Computed values

Within DFT-PBEsol, a neutral Mn vacancy in MnFe4Co2Ni in I4/mmm (32-atom cell) is found to have a D(E) averaged from about 0.4 eV below to about 0.4 eV above EF of 1.076 states/eV per atom, a spin polarization near the Fermi level of -31.47 %, a net μ_spin per cell of 65.4 μB and a maximum atom-resolved spin moment of 2.772 μB.